According to r2SCAN on r2SCAN+rVV10 geometries, a C atom (bonded to O and 3 C) of intact adsorbed tBuOH on amorphous HfO2 surface with OH at an areal density of 6.7 nm⁻² (at a coverage of 0.84/nm²) (remark: one small patch, and a learned potential made the glass) has a Bader charge of C (ground state) of 0.48 e, a Bader charge of C (with the core hole, counting its charge) of -0.57 e and an adsorbate's gain of Bader electrons with the core hole (which overstates the charge transfer) of 0.11.
At the r2SCAN on r2SCAN+rVV10 geometries level, a C atom (bonded to 2 H, N and C) of intact adsorbed AlH3(NEtMe2) on bare (111)-oriented copper surface (at a coverage of 1.14/nm²) (remark: at best metastable, as a reacted form is lower) shows a Bader charge of C (ground state) of 0.31 e.
At the r2SCAN on r2SCAN+rVV10 geometries level, a C atom (in a molecule with no bond to the surface; bonded to H, 2 C and Ru; one of 5 alike) of intact adsorbed RuCpEt(CO)2 on α-cristobalite SiO2(101) with 4.9 single silanols per nm² (coverage 0.61 per nm²) shows a Bader charge of C (ground state) of -0.16 e, a Bader charge of C (with the core hole, counting its charge) of -1.22 e, an adsorbate's gain of Bader electrons with the core hole (which overstates the charge transfer) of 0.05 and a range of the initial-state C 1s shifts over the like atoms (highest less lowest) of 0.15 eV.
At the r²SCAN level, a substitutional germanium impurity at the silicon site complexed with a substitutional fluorine impurity at the carbon site (Ge_Si–F_C) in 4H-carborundum (4H polytype, charge +3, on the C site with 4 Si at 1.88 to 1.90 Å and the Si site with 4 C at 1.89 to 1.90 Å, atom: C with 3 Si at 1.88 to 1.93 Å and 1 Ge at 1.89 Å, 1.9 Å from the defect) shows a Bader charge of C (ground state) of -2.37 e and a change in the Bader charge of C (from the perfect crystal) of 0.40 e.